Computed values

r2SCAN on r2SCAN+rVV10 geometries run on non-crystalline SiCN hydrogenated to 21 at.% H (cell formula Si₄₆N₃₂C₂₆H₂₈), reaction Si-N + H2O → Si-OH + H-N of one molecule with one Si-N bond, lowest found in a search over such bonds (remark: the same calculation in r2SCAN+rVV10 missed its lab check on reaction energies; the glass is a bond-switching model; this glass's gap and easiest reactions may be those of defects) finished: reaction energy (from the free gas and the empty glass, negative if favourable) = -1.57 eV
HSE06 run on α-quartz SiO₂ in P3₂21, Si vacancy (V_Si), net spin 1 μB at charge -1 and 0 μB at charge -2, in a metastable form at charge -1 (remark: one charge is never the lowest (negative U); such barriers missed their lab check, and real ones can be far lower) finished: classical capture barrier from the configuration-coordinate curves (electron capture at charge -1) = 1.15 eV, Marcus capture barrier (electron capture at charge -1) = 1.16 eV, Marcus capture barrier (hole capture at charge -2) = 1.18 eV
r²SCAN run on amorphous InGaZnO4 of low density (5.24 g/cm³), O atom (bonded to 2 In and 2 Zn; 3.83 Å from the defect) at an O vacancy (charge +2; the missing O was bonded to 1 In, 1 Ga and 1 Zn; nearest metals Zn at 2.2 Å, Ga at 3.0 Å, Zn at 3.4 Å, In at 3.4 Å and Zn at 3.4 Å) (remark: such values missed their lab check; a learned potential made the glass; the structure isn't a minimum in HSE06; includes a lasting rearrangement of the glass) finished: quadrupole coupling C_Q of ¹⁷O = 2.49 MHz, field-gradient asymmetry η = 0.86
r2SCAN+rVV10 run on bare W(110), reaction MoOCl4 → MoOCl3* + Cl* at a full inhibitor layer of butanethiol (bound by BuSH → C4H9* + S* + ½ H2; 2.7 per nm²), 1.48 nm² cell (remark: not checked against measurements; the inhibitors move aside, over an unknown barrier) finished: reaction energy (from the separated reactants to the adsorbed products) = -3.05 eV
DD-PBE0 on HSE06 geometries run on Si, C–Zn complex (C_Si–Zn_Si), charge -1, spin 1/2, about Cs symmetry finished: net spin on all the C atoms = 0.01 electrons, net spin on all the Si atoms = 0.88 electrons, net spin on all the Zn atoms = 0.11 electrons
CCSD(T)//ωB97X-D3(BJ) run on the gas-phase dissociative electron attachment e⁻ + SO3 → SO2 + O⁻ (remark: not checked against measurements) finished: thermochemical threshold energy at 0 K = 2.03 eV
GGA-PBEsol run on Sr₂TiO₄ in the Ruddlesden-Popper structure with 1 substitutional Ba on the Sr sublattice per 4-formula-unit cell, stress-free, space group P4mm, the ideal Ruddlesden-Popper cell's axes a ≤ b, single domain at 0 K and fixed strain (remark: the same calculation in r2SCAN+rVV10 missed its lab check; the cell is polar, so this may be a frozen ferroelectric's response) finished: permittivity between fields of ±1 MV/cm (along b) = 96.2, polarization induced by 1 MV/cm (along b) = 8.43 μC/cm², energy density stored at 1 MV/cm (along b) = 3.88 J/cm³
r2SCAN+rVV10 run on clean Cu(111), MoO2Cl2 adsorbed on a full inhibitor layer of pyridine (bound by pyridine → C5H4N* + ½ H2; 4.7 per nm²), 1.48 nm² cell (remark: not checked against measurements; the adsorbed precursor is ionized, so this holds only at about one per cell) finished: molecular adsorption energy (negative if bound) = -1.24 eV
PBE0-D3(BJ) on r2SCAN+rVV10 geometries run on amorphous hydrogenated silicon carbide (a-SiC:H) containing 42 at.% hydrogen (Si₄₀C₄₄H₆₀ model), reaction Si-C + HF → Si-F + H-C of one molecule with one Si-C bond, at one 1.91 Å bond picked for a low product, with the attacked Si bonded to 1 H and 3 C, and the leaving C to 1 H and 3 Si at angles of 101°, 103° and 131° to the bond (remark: barely checked against measurements; the glass is a bond-switching model; probably about 0.2 eV too low, to judge by coupled cluster on molecules) finished: transition-state energy (relative to the free gas and the empty glass) = 1.32 eV, activation barrier (from the molecule's lowest state beside the bond) = 1.53 eV
r2SCAN+rVV10 with spin–orbit coupling run on substitutional Re on the Mo site of freestanding single-layer Janus MoSSe (2H phase) (remark: such values missed their lab check) finished: transition level above valence band (+1/0) = 1.09 eV, transition level below conduction band (+1/0) = 0.50 eV, transition level relative to the vacuum level (+1/0) = -4.72 eV, transition level above valence band (0/-1) = 1.87 eV, transition level below conduction band (0/-1) = -0.27 eV, transition level relative to the vacuum level (0/-1) = -3.95 eV
transition-state theory on ωB97M-V//r2SCAN+rVV10 run on a-Si₃N₄ with an areal density of 4.3 per nm² for NH₂ and 4.3 per nm² for NH, tricarbonyl(trimethylenemethane)ruthenium adsorbed on a full inhibitor layer of butyltrihydroxysilane (bound by Si(nBu)(OH)3 + NH2* → SiC4H11O3* + NH3; 3.4 per nm²), 1.16 nm² cell, gas at 10 Pa (remark: not checked against measurements; one patch of a glass that a learned potential made; the slab has a lower form; with estimated vibrations) finished: log10 of the equilibrium fractional coverage by the intact molecule, ignoring reactions (250 °C) = -8.5
LAK on r2SCAN geometries run on amorphous form of Ga₂O₃, Ga atom (bonded to 5 O; 3.94 Å from the defect) at an O vacancy holding two H (charge +2; as one H on metal and a hydroxyl; the missing O was bonded to 3 Ga; nearest metals Ga at 1.8 Å, Ga at 1.9 Å, Ga at 2.4 Å, Ga at 3.1 Å and Ga at 3.5 Å) (remark: such values missed their lab check; a learned potential made the glass) finished: quadrupole coupling C_Q of ⁷¹Ga = -12.5 MHz
ωB97X-D3(BJ) run on pre-reaction complex of the gas-phase protolysis AlCl₃ + CH₃CH(CH₃)OH → Al(CH₃CH(CH₃)O)Cl₂ + HCl, singlet finished: Al-Cl distance (bond that the reaction breaks) = 2.11 Å, Al-Cl Mayer bond order (bond that the reaction breaks) = 1.15, H-O distance (bond that the reaction breaks) = 0.97 Å, H-O Mayer bond order (bond that the reaction breaks) = 0.93, Al-O distance (bond that the reaction forms) = 1.89 Å, Al-O Mayer bond order (bond that the reaction forms) = 0.59
HSE06-D3(BJ) on r2SCAN+rVV10 geometries run on 3-layer stack of WSi2N4 in AbBcBbA BcCaCcB CaAbAaC stacking, sites lettered from the bottom, anions in capitals (remark: not checked against measurements) finished: electrostatic potential step (vacuum above minus below) = 259.0 mV, out-of-plane 2D polarization (positive upward) = 2.293 pC/m
LAK ΔSCF on r2SCAN geometries run on a-InGaZnO (In:Ga:Zn = 1:1:4), O atom (of a hydroxyl; neighbours In at 2.27 Å (which has 6 O), In at 2.32 Å (6 O), In at 2.44 Å (5 O); H at 1.004 Å; 1.0 Å from the defect) at interstitial H (charge -1; as a hydroxyl; nearest metals Ga at 2.5 Å, In at 2.5 Å, In at 2.6 Å, In at 2.7 Å and Zn at 2.8 Å) (remark: a learned potential made the glass; it may ionize in a larger cell; metals trap two of the electrons, and in HSE06 such forms are almost never as stable as charge +1; includes a lasting rearrangement of the glass; without the cell's charged background, about 0.2 eV higher per unit of positive charge) finished: core-level O 1s binding-energy shift (relative to its element's mean in the defect-free film) = 0.61 eV
LDA run on Ca and Zr co-doped wurtzite GaN (8.33% and 8.33% of cation sites, respectively), stress-free, one quasi-random Ga40Ca4Zr4N48 cell, single domain (remark: the same calculation in r2SCAN+rVV10 missed its lab check) finished: piezoelectric constant d33 = 6.1 pm/V, piezoelectric constant d31 = -2.8 pm/V, piezoelectric constant d15 = -4.5 pm/V, piezoelectric constant d33,f of a clamped film (along c) = 4.03 pm/V
GGA-PBEsol run on θ-TaN, vanadium incorporated on the Ta sublattice (remark: not checked against measurements) finished: lowest principal value of the elastic dipole (positive if it expands the crystal) = -10.8 eV, middle principal value of the elastic dipole (positive if it expands the crystal) = -7.7 eV, highest principal value of the elastic dipole (positive if it expands the crystal) = -7.7 eV
r²SCAN run on polar o-ZrO₂ with 6.25% of the cations replaced by La and 1.56% of the O sites left vacant as compensation, (111) film at -3% biaxial strain, one quasi-random Zr30La2O63 cell, single domain, axis 1 the long one and 3 along the polarization as counted from fluorite (remark: not checked against measurements) finished: elastic constant C44 = 65 GPa, elastic constant C55 = 52 GPa, elastic constant C66 = 87 GPa
r2SCAN+rVV10 run on InP(100)-(2×2), ending in P dimers with one H each, etch step *In + *PH + HF(g) + NH3(g) → *In-F + *PH-H + NH3(g) (HF splitting its H-F bond over In and PH, with NH3 as the proton's relay), 1.39 nm² cell (remark: not checked against measurements) finished: activation barrier (from the adsorbed state) = 0.74 eV, transition-state energy (relative to the separated reactants) = -0.52 eV, reverse barrier (from the adsorbed products) = 0.44 eV
PBEsol at r2SCAN's lattice run on BN in F-43m, interstitial H atom (Hᵢ), charge +1, Cs symmetry finished: bond length H-N (at the defect) = 1.036 Å, distance H···N (to the nearest acceptor that the defect's H faces) = 1.668 Å
scalar-relativistic r2SCAN run on isolated neutral He–Sn atom pair, lowest electronic state found, spin-unrestricted finished: expectation value of S² (0.35 Å apart) = 2.01, expectation value of S² (0.4 Å apart) = 2.01, expectation value of S² (0.45 Å apart) = 2.01, expectation value of S² (0.5 Å apart) = 2.01, expectation value of S² (0.6 Å apart) = 2.01, expectation value of S² (0.7 Å apart) = 2.01
scalar-relativistic r2SCAN run on isolated neutral Ne–Fe atom pair, lowest electronic state found finished: energy of the next electron configuration found above the lowest (1.8 Å apart) = 0.27 eV, energy of the next electron configuration found above the lowest (2 Å apart) = 0.19 eV, energy of the next electron configuration found above the lowest (2.2 Å apart) = 0.16 eV, energy of the next electron configuration found above the lowest (2.4 Å apart) = 0.14 eV, energy of the next electron configuration found above the lowest (2.6 Å apart) = 0.10 eV, energy of the next electron configuration found above the lowest (2.8 Å apart) = 0.06 eV
transition-state theory on rev-vdW-DF2//r2SCAN+rVV10 run on bare TiN(100), WF6 adsorbed on a full inhibitor layer of acetic acid (bound by AcOH → C2H3O2* + ½ H2; 5.6 per nm²), 1.78 nm² cell (remark: not checked against measurements; its electronic state is in doubt; the adsorbed precursor is ionized, so this holds only at about one per cell; with estimated vibrations) finished: Arrhenius activation energy of molecular desorption (400 °C) = 0.68 eV, log10 of the rate constant of molecular desorption in s⁻¹ (250 °C) = 8.9, log10 of the rate constant of molecular desorption in s⁻¹ (400 °C) = 10.4, log10 of the rate constant of molecular desorption in s⁻¹ (550 °C) = 11.3
LDA run on wz-Al₀.₆₇Sc₀.₃₃N with a cation-site Y concentration of 8.33%, (0001) film at -3% biaxial strain, one quasi-random Al28Sc16Y4N48 cell, lowest unconstrained path found for polarization reversal in 48 formula units (remark: not checked against measurements) finished: switching barrier = 70.3 meV per formula unit